Calculated properties

| compound | symmetry | case | functional | energy relative to the unstrained cell [meV/atom] | uniaxial stress, positive in tension [GPa] |
|---|---|---|---|---|---|
| SrPbGe2O6 | Fm-3m | +1.5% uniaxial strain along [111], other dimensions held | DFT (LDA) | 2.904 | 5.613 |